First-principles data

Sr3FeN3 (P63/m)
functional: DFT-PBE
remark: not the ground state; doubtful: it includes the strain energy of another functional's geometry
formation energy: -0.89 eV per atom

orthorhombic Co1 Ge2 Pd3 (No. 38)
functional: PET-OMat-S (machine-learned potential)
formation energy: -0.13 eV per atom